With r2SCAN, we obtain for YRh3In2 (space group P-3m1) a ρ of 9.94 g/cm3, an energy relative to competing phases of 11 meV/atom, an atomization energy per atom of 4.92 eV atom⁻¹ and a density of states at the Fermi energy of 0.30 per eV per atom.